Relaxed structures from a DFT study of B on Al's site at the As core of the 30° Shockley partial in AlAs (F-43m)

They can include metastable forms and reference structures, such as a clean host or a free molecule. Learned potentials proposed many of the starting structures, and made any amorphous part.

The defect in the dipole's cell (Al287As288B, charge +2), relaxed in r2SCAN:
576
Lattice="21.4726 -19.6914 0.9582 20.3661 19.6914 -0.876 0 0 16.0645" pbc="T T T"
As 12.514 9.411 -0.373
Al 14.851 10.222 -0.255
Al 28.83 10.301 -0.315
As 17.213 6.134 -0.202
As 24.203 6.154 -0.168
Al 19.538 6.951 -0.169
Al 26.511 6.991 -0.226
As 19.516 9.409 -0.188
As 26.512 9.455 -0.234
Al 21.838 10.226 -0.182
As 14.879 12.692 -0.236
As 21.85 12.684 -0.152
Al 17.215 13.505 -0.161
Al 24.169 13.497 -0.18
As 21.95 2.864 -0.082
Al 17.275 3.676 -0.132
Al 24.254 3.695 -0.108
As 17.273 15.971 -0.076
As 24.172 15.955 -0.106
Al 19.612 16.805 -0.051
Al 15.22 0.387 0.045
Al 22.075 0.408 0.047
As 12.977 -0.517 0.131
As 19.767 -0.411 0.059
Al 19.901 -2.867 0.173
Al 26.911 -2.875 0.238
Al 12.964 -2.997 0.284
As 29.338 -6.962 0.389
As 31.687 -3.613 0.377
B 10.739 -6.25 0.479
Al 31.667 -6.112 0.479
As 10.75 -4.133 0.47
As 8.678 -6.925 0.57
Al 6.105 -2.909 0.709
Al 34.051 -2.9 0.778
As 6.154 -0.439 0.849
Al 3.916 0.441 0.951
As 34.325 -0.427 1.101
As 41.27 -0.421 1.058
Al 38.978 0.422 1.115
As 4.24 2.882 1.2
Al 6.607 3.664 1.268
Al 34.604 3.794 1.431
As 6.657 6.129 1.373
Al 32.258 0.671 1.526
As 34.59 6.228 1.495
As 32.28 3.047 1.643
Al 9.001 6.921 1.557
Al 11.346 10.248 1.613
As 11.439 2.797 1.666
As 13.706 6.128 1.712
Al 29.952 7.011 1.662
As 29.942 9.451 1.68
As 9.62 -0.686 1.753
Al 13.76 3.667 1.788
Al 27.693 3.711 1.826
As 20.71 6.138 1.846
As 27.66 6.162 1.779
Al 16.037 6.949 1.792
Al 23.025 6.958 1.836
As 16.023 9.412 1.765
As 23.005 9.414 1.82
Al 18.353 10.226 1.818
Al 25.32 10.232 1.776
As 18.373 12.689 1.847
As 25.363 12.683 1.787
As 18.457 2.862 1.898
As 25.412 2.862 1.908
Al 20.772 3.682 1.911
Al 20.7 13.507 1.865
As 20.742 15.969 1.948
Al 23.064 16.802 1.928
Al 25.569 0.409 2.036
As 16.304 -0.416 2.107
As 23.269 -0.42 2.06
As 30.194 -0.409 2.053
Al 11.788 0.38 2.054
Al 18.606 0.41 2.062
As 18.764 -16.809 2.192
Al 21.087 -15.98 2.159
As 21.145 -13.521 2.242
As 21.081 -3.689 2.188
Al 16.431 -2.87 2.21
Al 23.397 -2.877 2.195
Al 16.543 -12.669 2.295
Al 23.471 -12.706 2.253
As 16.53 -10.221 2.328
As 23.492 -10.244 2.284
Al 18.847 -9.412 2.283
Al 25.821 -9.435 2.329
As 18.815 -6.957 2.27
As 25.814 -6.968 2.304
As 11.748 -6.911 2.253
Al 14.114 -6.158 2.305
Al 21.134 -6.146 2.255
As 14.132 -3.705 2.308
As 28.115 -3.683 2.287
Al 30.45 -2.876 2.339
Al 11.864 -9.382 2.41
Al 28.145 -6.156 2.375
Al 9.575 -3.093 2.375
As 30.494 -10.289 2.473
As 32.837 -6.958 2.52
Al 7.328 -6.204 2.564
Al 35.182 -6.175 2.72
As 7.253 -3.762 2.667
Al 7.519 0.378 2.734
As 35.229 -3.698 2.8
Al 37.588 -2.89 2.892
As 2.841 -0.425 2.967
Al 0.553 0.422 3.021
As 37.763 -0.421 3.092
Al 35.499 0.474 3.148
As 7.829 2.797 3.261
As 35.673 2.916 3.427
Al 33.428 7.041 3.515
Al 10.192 3.578 3.607
As 10.183 6.064 3.593
As 12.514 9.409 3.644
Al 31.085 3.803 3.675
As 31.117 6.232 3.661
Al 12.512 6.929 3.697
Al 28.777 10.251 3.696
As 14.945 2.855 3.837
As 28.842 2.896 3.849
As 17.214 6.135 3.815
As 24.187 6.14 3.845
Al 19.539 6.952 3.848
Al 26.49 6.97 3.791
As 19.522 9.412 3.827
As 26.471 9.421 3.78
Al 14.848 10.228 3.761
Al 21.844 10.23 3.831
As 14.871 12.7 3.782
Al 24.2 13.508 3.816
As 21.943 2.857 3.929
Al 17.275 3.676 3.888
Al 24.243 3.686 3.907
As 21.873 12.691 3.854
Al 17.209 13.508 3.854
As 17.256 15.974 3.94
As 24.222 15.972 3.905
Al 22.089 0.404 4.049
Al 28.993 0.46 4.032
Al 19.593 16.803 3.964
As 19.794 -0.421 4.062
As 26.726 -0.426 4.075
Al 15.084 0.408 4.083
As 22.224 -16.81 4.162
Al 17.634 -15.965 4.216
Al 24.56 -15.985 4.174
As 17.598 -3.695 4.214
As 24.58 -3.696 4.225
Al 19.907 -2.876 4.185
As 12.749 -0.431 4.195
As 17.669 -13.509 4.294
As 24.626 -13.526 4.264
Al 19.991 -12.693 4.257
Al 26.963 -12.721 4.329
As 19.999 -10.235 4.29
Al 15.361 -9.413 4.341
Al 22.322 -9.424 4.288
As 15.297 -6.965 4.31
As 22.302 -6.964 4.272
Al 24.628 -6.158 4.298
Al 17.623 -6.149 4.264
Al 12.955 -2.884 4.303
Al 26.903 -2.884 4.264
As 26.992 -10.254 4.35
As 13.039 -10.201 4.401
As 29.335 -6.963 4.41
Al 10.685 -6.144 4.408
As 31.686 -3.624 4.415
Al 29.327 -9.444 4.458
Al 31.667 -6.124 4.503
As 10.646 -3.662 4.499
As 8.401 -6.994 4.599
Al 6.178 -2.905 4.721
Al 34.048 -2.89 4.808
As 6.437 -0.441 4.815
Al 4.098 0.409 4.936
As 34.297 -0.412 5.128
As 41.196 -0.421 5.074
Al 38.907 0.428 5.135
As 4.27 2.865 5.207
Al 6.623 3.662 5.265
As 6.666 6.128 5.375
Al 34.589 3.805 5.471
As 34.575 6.244 5.517
Al 9.006 6.922 5.565
Al 11.348 10.249 5.63
Al 32.242 0.676 5.67
As 11.4 2.787 5.709
As 32.266 3.055 5.68
As 13.697 6.119 5.733
Al 29.941 7.019 5.684
As 29.937 9.457 5.688
Al 13.743 3.653 5.815
As 27.65 6.161 5.794
Al 16.032 6.944 5.808
As 16.022 9.409 5.777
As 22.993 9.404 5.838
Al 18.353 10.225 5.83
Al 25.305 10.217 5.799
As 25.302 12.669 5.829
As 18.463 2.861 5.912
As 25.396 2.858 5.923
Al 20.776 3.678 5.928
Al 27.675 3.713 5.861
As 20.708 6.134 5.863
Al 23.021 6.95 5.855
As 18.377 12.689 5.855
Al 20.706 13.508 5.87
As 20.747 15.97 5.95
Al 23.069 16.806 5.927
Al 18.623 0.409 6.046
As 16.327 -0.42 6.06
As 23.235 -0.428 6.077
As 30.167 -0.419 6.077
Al 25.525 0.405 6.058
As 18.745 -16.807 6.214
Al 21.072 -15.978 6.177
As 21.07 -3.694 6.208
Al 16.435 -2.874 6.213
Al 23.386 -2.883 6.213
As 21.135 -13.52 6.259
Al 16.532 -12.666 6.317
Al 23.462 -12.701 6.27
As 16.516 -10.216 6.346
As 23.485 -10.241 6.3
Al 18.836 -9.411 6.3
Al 25.817 -9.436 6.348
As 18.792 -6.956 6.281
As 25.808 -6.971 6.323
Al 14.171 -6.167 6.345
Al 21.117 -6.151 6.269
As 14.139 -3.712 6.287
As 28.105 -3.688 6.31
Al 11.662 0.389 6.275
Al 11.888 -9.436 6.437
As 11.867 -6.995 6.402
Al 28.139 -6.16 6.397
Al 30.439 -2.882 6.376
As 30.497 -10.288 6.487
As 32.839 -6.958 6.542
Al 7.242 -6.219 6.633
Al 9.538 -3.017 6.631
Al 35.179 -6.16 6.742
As 7.234 -3.776 6.72
As 35.218 -3.682 6.833
Al 37.578 -2.882 6.914
As 2.864 -0.417 6.908
Al 0.566 0.421 6.983
Al 7.373 0.434 6.957
As 37.727 -0.413 7.126
Al 35.444 0.468 7.246
As 9.544 -0.612 7.256
As 7.785 2.853 7.301
As 35.654 2.92 7.462
Al 10.169 3.604 7.639
As 10.176 6.083 7.613
Al 33.419 7.039 7.559
Al 31.075 3.812 7.722
As 31.103 6.243 7.677
Al 12.51 6.937 7.715
As 12.517 9.414 7.661
Al 28.768 10.233 7.714
As 17.219 6.142 7.83
Al 26.487 6.957 7.816
As 19.516 9.411 7.844
As 26.463 9.408 7.8
Al 14.853 10.229 7.774
As 14.882 12.699 7.791
As 14.968 2.859 7.85
As 28.831 2.891 7.86
Al 17.287 3.687 7.901
Al 24.243 3.678 7.935
As 24.183 6.132 7.865
Al 19.541 6.953 7.864
Al 21.836 10.224 7.85
As 21.841 12.683 7.879
Al 17.221 13.509 7.867
Al 24.155 13.498 7.85
As 17.274 15.974 7.946
As 24.172 15.956 7.924
Al 28.945 0.447 8.039
As 21.941 2.854 7.952
Al 19.611 16.806 7.974
As 19.762 -0.417 8.088
As 26.681 -0.428 8.075
Al 15.241 0.417 8.077
Al 22.069 0.399 8.076
As 22.229 -16.812 8.166
Al 17.613 -15.967 8.24
Al 24.565 -15.988 8.176
As 17.586 -3.687 8.236
As 24.569 -3.702 8.24
Al 19.896 -2.872 8.204
As 12.996 -0.46 8.162
As 17.66 -13.509 8.313
As 24.629 -13.528 8.269
Al 19.982 -12.694 8.276
Al 26.967 -12.73 8.338
As 19.991 -10.236 8.306
Al 22.315 -9.427 8.306
As 22.288 -6.968 8.287
Al 24.616 -6.162 8.315
Al 17.636 -6.144 8.299
Al 13.017 -2.921 8.316
Al 26.888 -2.881 8.284
As 26.994 -10.26 8.363
Al 15.357 -9.408 8.369
As 15.32 -6.956 8.364
As 29.336 -6.966 8.427
As 31.69 -3.62 8.437
As 13.037 -10.204 8.457
Al 29.328 -9.447 8.473
Al 10.746 -6.305 8.497
Al 31.666 -6.114 8.521
As 10.782 -3.897 8.502
As 8.407 -7.019 8.617
Al 6.105 -2.903 8.738
Al 34.044 -2.825 8.842
As 6.15 -0.432 8.877
Al 3.912 0.441 8.978
As 41.259 -0.419 9.072
Al 38.961 0.421 9.127
As 34.179 -0.362 9.192
As 4.238 2.883 9.231
Al 6.599 3.681 9.301
As 6.655 6.141 9.406
Al 34.536 3.791 9.506
As 34.572 6.237 9.551
Al 9.002 6.924 9.591
Al 11.348 10.251 9.648
As 11.442 2.816 9.7
As 32.234 3.033 9.678
As 13.709 6.136 9.746
Al 29.941 7.028 9.705
As 29.936 9.465 9.71
As 9.598 -0.62 9.787
Al 13.765 3.677 9.822
As 27.657 6.151 9.816
Al 16.04 6.954 9.824
As 16.026 9.416 9.794
Al 25.307 10.222 9.818
As 25.305 12.676 9.844
As 18.458 2.861 9.933
As 25.411 2.857 9.948
Al 20.773 3.678 9.949
Al 27.703 3.697 9.895
As 20.707 6.134 9.881
Al 23.021 6.95 9.874
As 22.994 9.406 9.856
Al 18.355 10.229 9.85
As 18.377 12.692 9.879
Al 20.705 13.508 9.903
As 30.074 -0.435 10.015
As 20.742 15.97 9.976
Al 23.063 16.801 9.959
As 16.309 -0.414 10.14
As 23.244 -0.427 10.096
Al 11.787 0.402 10.089
Al 18.612 0.409 10.098
Al 25.538 0.403 10.083
As 18.755 -16.811 10.22
Al 21.078 -15.982 10.187
As 21.07 -3.694 10.222
Al 16.435 -2.87 10.247
Al 23.385 -2.883 10.231
As 21.139 -13.523 10.27
Al 16.523 -12.668 10.338
Al 23.467 -12.709 10.283
As 23.485 -10.249 10.314
Al 18.835 -9.412 10.32
As 18.794 -6.958 10.314
As 25.802 -6.979 10.334
Al 21.118 -6.151 10.292
As 14.138 -3.704 10.344
As 28.089 -3.701 10.323
Al 32.203 0.68 10.334
As 16.516 -10.217 10.369
Al 25.815 -9.443 10.361
Al 14.167 -6.161 10.396
Al 28.13 -6.165 10.409
Al 9.564 -3.02 10.428
Al 30.406 -2.85 10.367
As 30.497 -10.286 10.506
Al 11.887 -9.426 10.507
As 11.864 -6.984 10.57
As 32.843 -6.956 10.555
Al 7.246 -6.208 10.636
Al 35.186 -6.165 10.747
As 7.255 -3.76 10.694
As 35.242 -3.696 10.824
Al 7.5 0.41 10.766
Al 37.598 -2.884 10.921
As 2.841 -0.425 10.994
Al 0.553 0.421 11.04
As 37.809 -0.425 11.114
Al 35.518 0.395 11.186
As 7.82 2.818 11.295
As 35.665 2.871 11.453
Al 10.19 3.581 11.643
As 10.183 6.066 11.628
Al 33.418 7.053 11.585
Al 31.136 3.843 11.721
As 31.103 6.271 11.701
Al 12.512 6.93 11.732
As 12.515 9.409 11.678
Al 28.776 10.252 11.734
As 17.213 6.135 11.848
Al 26.495 6.967 11.827
As 26.471 9.419 11.816
Al 14.85 10.226 11.791
As 14.875 12.695 11.807
As 14.944 2.854 11.87
As 28.889 2.868 11.883
Al 17.275 3.676 11.922
Al 24.249 3.682 11.948
As 24.19 6.137 11.882
Al 19.539 6.952 11.882
As 19.521 9.413 11.862
Al 21.844 10.231 11.87
As 21.873 12.693 11.904
Al 17.211 13.506 11.887
Al 24.2 13.51 11.884
As 24.219 15.974 11.94
As 21.947 2.857 11.968
As 17.264 15.97 11.969
Al 19.597 16.802 11.996
As 19.796 -0.421 12.103
As 26.696 -0.425 12.115
Al 15.085 0.406 12.114
Al 22.092 0.403 12.095
Al 28.99 0.395 12.058
As 22.223 -16.81 12.187
Al 17.607 -15.979 12.243
Al 24.557 -15.984 12.204
Al 19.908 -2.876 12.223
As 12.749 -0.433 12.224
As 17.668 -13.518 12.322
As 24.627 -13.525 12.294
Al 19.987 -12.698 12.288
As 19.997 -10.239 12.32
Al 22.32 -9.427 12.32
As 22.299 -6.968 12.302
Al 24.624 -6.161 12.33
Al 17.625 -6.148 12.33
As 17.6 -3.695 12.253
As 24.57 -3.701 12.258
Al 12.955 -2.885 12.337
Al 26.888 -2.877 12.297
Al 26.963 -12.718 12.364
As 26.994 -10.251 12.382
Al 15.361 -9.406 12.392
As 15.299 -6.959 12.415
As 29.342 -6.957 12.438
As 31.705 -3.595 12.427
As 13.042 -10.19 12.51
Al 29.33 -9.438 12.489
Al 31.671 -6.094 12.527
As 10.643 -3.658 12.535
As 8.395 -6.992 12.634
Al 10.683 -6.14 12.605
Al 6.175 -2.903 12.745
Al 34.086 -2.862 12.834
As 6.434 -0.44 12.845
Al 32.289 0.677 12.933
Al 4.093 0.41 12.97
As 41.225 -0.424 13.104
As 34.43 -0.442 13.228
Al 38.942 0.422 13.154
As 4.267 2.866 13.239
Al 6.62 3.661 13.305
As 6.664 6.128 13.413
Al 34.576 3.784 13.482
As 34.597 6.224 13.55
Al 9.005 6.923 13.6
As 11.395 2.768 13.743
As 32.293 3.008 13.692
Al 29.944 7.027 13.721
As 29.936 9.463 13.728
Al 11.346 10.253 13.66
Al 13.736 3.642 13.849
As 13.694 6.11 13.766
As 27.66 6.156 13.829
Al 16.028 6.94 13.841
As 16.02 9.405 13.811
Al 25.318 10.226 13.838
As 18.462 2.861 13.946
Al 27.709 3.7 13.869
As 20.712 6.137 13.897
Al 23.027 6.956 13.888
As 23.004 9.411 13.874
Al 18.35 10.224 13.865
As 18.373 12.687 13.893
As 25.355 12.676 13.886
Al 20.701 13.508 13.912
As 25.417 2.862 13.961
Al 20.776 3.681 13.962
As 20.746 15.971 13.987
Al 23.068 16.808 13.963
As 16.324 -0.425 14.093
As 23.25 -0.422 14.126
As 30.305 -0.358 14.061
Al 18.62 0.408 14.083
Al 25.545 0.407 14.105
As 18.752 -16.809 14.233
Al 21.075 -15.979 14.204
As 21.077 -3.69 14.244
Al 16.432 -2.878 14.249
Al 23.392 -2.878 14.248
As 21.141 -13.52 14.287
Al 16.541 -12.669 14.346
Al 23.466 -12.699 14.301
As 23.491 -10.239 14.331
Al 18.847 -9.413 14.335
As 18.815 -6.958 14.324
Al 21.134 -6.147 14.306
As 14.133 -3.715 14.323
As 28.123 -3.675 14.328
Al 11.657 0.364 14.31
As 16.532 -10.22 14.382
Al 25.821 -9.431 14.379
As 25.817 -6.965 14.351
Al 14.104 -6.164 14.438
Al 28.147 -6.146 14.42
Al 30.445 -2.807 14.36
As 30.497 -10.287 14.519
Al 11.861 -9.375 14.531
As 32.838 -6.953 14.566
As 11.739 -6.91 14.724
Al 7.315 -6.215 14.701
As 7.223 -3.776 14.748
Al 9.545 -3.088 14.686
Al 35.186 -6.179 14.77
As 35.242 -3.712 14.85
Al 37.595 -2.888 14.946
As 2.867 -0.417 14.947
Al 0.57 0.422 15.023
Al 7.388 0.401 14.99
As 37.817 -0.427 15.167
Al 35.555 0.456 15.209
As 9.557 -0.676 15.292
As 7.79 2.829 15.331
As 35.687 2.906 15.466
As 10.174 6.076 15.645
Al 33.432 7.029 15.569
Al 10.168 3.595 15.671
Al 31.115 3.795 15.681
As 31.119 6.229 15.706
Al 12.507 6.932 15.746
As 14.956 2.836 15.883
As 28.865 2.894 15.891
Al 29.045 0.45 16.01
As 26.761 -0.417 16.115
As 22.229 -16.81 16.198
Al 24.566 -15.988 16.21
Al 17.635 -15.968 16.263
As 17.678 -13.512 16.34
As 24.63 -13.527 16.303
Al 19.996 -12.693 16.306
As 20.006 -10.236 16.338
Al 22.327 -9.422 16.337
As 22.309 -6.962 16.32
Al 24.634 -6.153 16.345
Al 17.649 -6.141 16.328
As 17.59 -3.685 16.269
As 24.589 -3.691 16.272
Al 26.969 -12.73 16.374
As 26.995 -10.259 16.397
Al 15.366 -9.41 16.397
As 15.338 -6.959 16.394
As 13.052 -10.218 16.486
Al 29.329 -9.444 16.504
